Computed values

Compound, Space group, Case, Method, Remark, Average carrier speed at the Fermi level [×10⁵ m/s]
LuNiSn, Pnma, "r2SCAN structure, axes b < a < c", r2SCAN, -, 5.22
copper disulfide, Pnnm, "r2SCAN structure, axes c < a < b", r2SCAN, -, 6.17
Pt3Tl2, P6_3/mmc, r2SCAN structure, r2SCAN+SOC, -, 4.28
Pd2As, Cmc2_1, "r2SCAN structure, axes a < c < b", r2SCAN, -, 4.53
Li2AuTl, F-43m, r2SCAN structure, PBEsol, the lattice has imaginary phonons at 295 K in one or more functionals, 10.5
YPdIn, P-62m, r2SCAN structure, r2SCAN, -, 4.66
RhHg2, P4/mmm, r2SCAN structure, HSE06, -, 10.6
CaAuCd, Pnma, "r2SCAN structure, axes b < a < c", HSE06, -, 8.04
CaPtIn, Pnma, "r2SCAN structure, axes b < a < c", r2SCAN+SOC, -, 5.88
MnP-type zirconium monotelluride, -, "r2SCAN structure, axes b < c < a", PBEsol, -, 3.31
Pd3Bi2S2, I2_13, r2SCAN structure, r2SCAN+SOC, -, 5.40
HgTl, Pm-3m, r2SCAN structure, LAK, -, 12.2